When Rb2AgErCl6 (Fm-3m) is calculated with r2SCAN+rVV10, the ΔHf is -2.2 eV per atom.
We ran r2SCAN on HoRh4Si2 (Pnma) and found that its ΔHf is -1.0 eV per atom.
We ran r2SCAN on RuNiPr2 (No. 11) and found that its ΔHf is -0.2 eV per atom.
When TbNi3As2 (C2/m) is calculated with r2SCAN, the ΔHf is -0.8 eV per atom.
When BiMg2O6As (No. 63) is calculated with r2SCAN+rVV10, the ΔHf is -2.1 eV per atom.
When Ga2Te5 (No. 87) is calculated with r2SCAN+rVV10, the ΔHf is -0.3 eV per atom.
When OsSn7Zn8Cu8Ag8Se32 (No. 82) is calculated with HSEsol, the ΔHf is -0.4 eV per atom.
We ran r2SCAN on SnTe (R3m) and found that its ΔHf is -0.3 eV per atom. When SnTe (Fm-3m) is measured, the formation enthalpy is -60.7 kJ/mol (298 K).
We ran HSEsol on Rh7BiAg8S16 (No. 8) and found that its ΔHf is -0.5 eV per atom.
We ran r2SCAN on Zn8Cu4La (No. 139) and found that its ΔHf is -0.2 eV per atom.
When Sc5SiTe5 (No. 8) is calculated with r2SCAN, the ΔHf is -1.3 eV per atom.
When CdCaO2 (No. 166) is calculated with r2SCAN, the ΔHf is -2.3 eV per atom.